Formula, Symmetry, Case, Method, Remark, Result
Sc4Te3S9, Cm, -, rev-vdW-DF2, -, formation energy -1.17 eV atom⁻¹
(001) Pt₄AuSn surface, P2₁/m, 20.8 Å thick layer, DFT-PBEsol, -, work function Φ 5.13 eV
In₃GaSe₃S, -, "neutral Se vacancy (site 3 of 3) in a sheet, supercell size: 32 atoms, reference: pure elements", r²SCAN+D3(BJ)-ATM, doubtful: it includes the strain energy of another functional's geometry, ΔEf 2.19 eV
TaMn₄Al₃, P4/mmm, -, HISS, -, magnetic moment 1.61 μ_B/atom
Cs₂BaCd₂Te₄, C2/m, -, PET-OMat-S (machine-learned potential), -, formation energy -1.02 eV atom⁻¹
HfNbIn, I4mm, -, DFT (r2SCAN), -, formation energy -0.09 eV atom⁻¹
(0001) Au₄In₂Sb surface, R-3m, 13.2 Å thick layer, DFT (r2SCAN), -, surface energy per unit area 0.90 J/m^2
Sc4NiCu2Ga, R-3m, "(11-20) surface, 4.5 Å film", DFT (r2SCAN), -, work function Φ 3.54 eV